| Crystal | Space group | System | Method | Electron affinity (EA) [eV] |
|---|---|---|---|---|
| Hg2ZnS3 | Cmc21 | (110) surface, ending in HgS over HgS, from the bulk band edges | r²SCAN | 5.07 |
| (010)-oriented BaSrMgSbP surface | Cmc2_1 | Ba termination above P, from the bulk band edges | r2SCAN+rVV10 | 1.24 |
| (210)-oriented ordered Mg0.75Hg0.25Se surface | P-43m | a half layer of Mg termination above Se, Mg (out of MgHg) and Se, from the bulk band edges | r2SCAN+rVV10 | 4.87 |
| calcium ferrite-type CaAl2O4 | Pnma | (100) surface, ending in Ca over O, from the bulk band edges | HSE06 | -1.10 |
| (010)-oriented Zr6O11 surface | Pmm2 | Zr3O5 termination above Zr3O6, from the bulk band edges | HSE06 | 2.07 |
| (111)-oriented Ba2RuO2Se2 surface | C2/m | O termination above Se, from the bulk band edges | HSE06 | 2.87 |
| (110)-oriented ordered AgAlSe1.5S0.5 surface | C2 | S termination above Al, from the bulk band edges | HSE06 | 4.08 |
| (112)-oriented Ag2CdGeTe4 surface | I-4 | Te termination above Ag2CdGe, from the bulk band edges | HSE06 | 5.31 |